Co2CuAl4 (space group C2/m)
functional: MS-B86bl
mean density of states in a window of roughly ±0.2 eV centred on EF: 0.547 states/eV per atom
spin polarization near EF: -40.58 %
largest on-site spin moment: 1.042 μ_B

GaCu8 (space group I4/mmm)
functional: WC
mean density of states in a window of roughly ±0.2 eV centred on EF: 0.322 states/eV per atom

Pd2B (space group Pnnm), -1.6% uniaxial strain along [010]
functional: DFT (PBEsol)
mean density of states in a window of roughly ±0.2 eV centred on EF: 0.271 states/eV per atom
energy relative to the unstrained structure: 0.882 meV per atom
σ (uniaxial, tension positive): -1.240 GPa

Ta2Si (space group I4/mcm), +2.4% [110] uniaxial strain
functional: DFT (LDA)
mean density of states in a window of roughly ±0.2 eV centred on EF: 0.568 states/eV per atom

Ag2Co4WTi (space group P-4m2)
functional: LDA (VWN)
mean density of states in a window of roughly ±0.2 eV centred on EF: 0.432 states/eV per atom

AlAg (space group Pm-3m)
functional: DFT (PBEsol)
mean density of states in a window of roughly ±0.2 eV centred on EF: 0.444 states/eV per atom
⟨vF⟩: 8.003 10⁵ m/s

CuPtRhTi (space group Pmmm), P = 6 GPa
functional: DFT (PBEsol)
mean density of states in a window of roughly ±0.2 eV centred on EF: 0.203 states/eV per atom
⟨vF⟩: 4.175 10⁵ m/s

Ta2Ge (space group I4/mmm)
functional: r2SCAN+SOC
mean density of states in a window of roughly ±0.2 eV centred on EF: 0.401 states/eV per atom
⟨vF⟩: 5.644 10⁵ m/s